DFT results

At the ωB97M-V without VV10//ωB97X-D3(BJ) level, gaseous Sn(hmds) (name: (bis(trimethylsilyl)amido)tin) (remark: not checked against measurements) shows a mean static electronic polarisability of 26.2 Å3.
At the ωB97M-V//ωB97X-D3(BJ) level, the gas-phase dissociation AuCl(CNMe)⁻ → AuCl⁻ + CNMe (CNMe: methyl isocyanide) (remark: not checked against measurements) shows a dissociation energy D_0 of 1.21 eV.
At the PBEsol level, Ge at the coincidence interface of Cu(111) with N-terminated TiN(111) (one solute atom per 0.66 nm², matched at 4:3 surface cells, rotated by 30°, TiN strained by -2.4% and -2.4%) (remark: the same calculation in r2SCAN missed its lab check; an idealized interface, with no sites tried inside the TiN) shows a change in ideal work of separation per segregant atom, Rice-Wang thermodynamic model, segregant on the Cu fracture surface (negative if embrittling) of -0.79 eV.
According to r2SCAN + T-matrix and Boltzmann transport, the fluorine interstitial in zinc-blende Ge0.5Si0.5 (F-43m, no. 216) (ordered cell, defect charge -1, defect density 1e20 cm⁻³, scattering by free carriers not included) (remark: this method missed its lab check on dopants that give free carriers; the real, disordered material conducts heat much less well) has a lattice thermal conductivity suppression (1 − κL/κL,0) at room temperature of 32 % and an extra thermal resistivity at room temperature of 3.7 m K/kW.
According to B2GP-PLYP-D3(BJ)//ωB97X-D3(BJ), the gas-phase dissociative electron attachment e⁻ + SnCl3(NEt2) → SnCl3 + NEt2⁻ (remark: not checked against measurements) has a thermochemical threshold at 0 K of 1.93 eV.
At the RPBE level, an isolated Ru adatom on 2 ML of pseudomorphic W on Ta(110) (remark: not checked against measurements; the added element's arrangement is assumed) shows a hopping barrier along the easiest diffusion direction of 0.788 eV.
At the harmonic transition-state theory on optB88-vdW//rev-vdW-DF2 level, BC* → B* + C* on NbSi2(10-12) (Si-terminated) (remark: the same calculation in rev-vdW-DF2 missed its lab check on barriers; the saddle has no imaginary mode on a rigid slab; the surface itself rearranges; the barrier may be too low, as DFT didn't follow the whole path) shows a 200 °C forward rate constant, log10(k/s⁻¹) of -0.5, a 300 °C forward rate constant, log10(k/s⁻¹) of 1.8, a 400 °C forward rate constant, log10(k/s⁻¹) of 3.5 and a base-10 logarithm of the per-site reverse rate constant in s⁻¹ at 300 °C and unit coverages of 5.1.
At the LAK on r2SCAN geometries level, an O atom (neighbours Ga at 1.83 Å (which has 4 O), Ga at 1.92 Å (6 O), Ga at 1.97 Å (5 O); 2.5 Å from the defect) at interstitial H (charge -1; as H on metal; nearest metals Ga at 1.6 Å, Ga at 2.0 Å, Ga at 2.7 Å, Ga at 2.8 Å and Ga at 3.2 Å) in amorphous-phase Ga2O3 (remark: such values missed their lab check; a learned potential made the glass; usually not the lowest form at this charge; the sign means little, as η is near 1) shows a ¹⁷O quadrupole coupling constant (C_Q) of -2.22 MHz and a η (EFG) of 0.98.
At the HSE06 level, B_i migration in cubic gallium arsenide (path: the lowest for long-range travel, charge -1) (remark: a rival form or path lies close; the same calculation in r2SCAN missed its lab check) shows a migration volume (positive if pressure raises the barrier) of 2.2 Å3, a rate of change of the diffusion barrier with equibiaxial tensile strain in the (001) plane, lowest value over orientations of -38 meV/%, a biaxial strain sensitivity of the activation energy for migration, (001) plane, tension positive, signed maximum over orientations of 29 meV/%, a smallest signed change in migration barrier per unit tensile strain over all orientations, uniaxial stress along [110] of -34 meV/% and a highest change in migration barrier per unit tensile strain over all orientations, uniaxial stress along [110] of 23 meV/%.
According to r2SCAN, the (011) twin boundary in monoclinic ZrO2 (remark: not checked against measurements) has a bulk cleavage energy on the grain boundary planes of 3.16 J m⁻².
At the r2SCAN ΔSCF on r2SCAN+rVV10 geometries level, a C atom (in C7H5CoO2; bonded to O and Co, and to O of the surface) of reacted CoCp(CO)2 (inserted into a surface Si-O bond) on dehydrated amorphous SiO2 with strained, exposed Si sites and 1.4 free OH/nm² (adsorbed at an areal density of 0.69/nm²) (remark: not checked against measurements; one small patch, and a learned potential made the glass; the surface is metastable, as it has a lower form; other products may be lower) shows a core-level C 1s binding-energy shift (relative to C bonded to O and Co in gaseous CoCp(CO)2) of 0.77 eV, an initial-state part of the C 1s shift (relative to C bonded to O and Co in gaseous CoCp(CO)2) of 1.55 eV and a final-state (screening) part of the C 1s shift (relative to C bonded to O and Co in gaseous CoCp(CO)2) of -0.78 eV.
According to HSE06 (partly with r2SCAN force constants) + T-matrix, a substitutional aluminum impurity at the boron site in cubic boron arsenide (zero net charge) (remark: not checked against measurements) has a phonon frequency at the scattering resonance of 4.1 THz.
According to HSE06//r2SCAN+rVV10, initially clean m-HfO2(-111) after O → 2 F exchange at 10.7 O sites per nm² (A = 1.31 nm² per surface cell) (remark: a rebuilt layer, which a real surface needn't reach) has an Ev of the slab relative to E_vac of -9.74 eV and a LUMO energy of the slab with respect to the vacuum level of -4.13 eV.
At the r2SCAN+rVV10 level, Hf0.5Zr0.5O2 in the polar orthorhombic phase (space group Pca2_1, No. 29) with uncompensated V_O on 3.12% of O sites (one Hf16Zr16O62 quasi-random supercell as a single-domain (111) film, equibiaxial strain of 0%, Voigt axes set with 1 on the long axis and 3 on the polarization vector counted from the fluorite structure) (remark: not checked against measurements) shows a stiffness matrix element C44 of 92 GPa, a stiffness matrix element C55 of 95 GPa and a stiffness matrix element C66 of 134 GPa.
At the RPBE//rev-vdW-DF2 level, AlCl* + H* → Al* + HCl* on the Al-terminated Al3Ti(110) surface shows an activation energy Ea (reference: reactants adsorbed separately) of 1.91 eV.
At the r2SCAN+rVV10 level, P42/nmc-phase HfO2 whose cation sites are 6.25% Sc and whose O sites are 1.56% vacant, the vacancies compensating the dopant (no applied stress, one SQS realization with cell contents Hf30Sc2O63) shows a mean Bader charge on Sc atoms of 2.13 e, a mean Bader charge on Hf atoms of 2.74 e and a mean Bader charge on O atoms of -1.37 e.